Computed values

formula	space group	case	method	remark	¹³C Fermi contact term a [MHz]	dipolar part of the ¹³C hyperfine interaction, (A∥ − A_iso)/2 [MHz]	spin density integrated over the atom's Voronoi cell [electrons]
4H-carborundum	P6_3mc	O(i)-N(i), 4H polytype, charge 0, spin 1/2, about Cs symmetry, nucleus: C with 1 N at 1.35 Å, 1 O at 1.36 Å and 2 Si at 1.89 Å, 1.35 Å from the atom with the most spin	PBEsol on HSE06 geometries	this charge is never the stable one	-7.18	18.5	0.151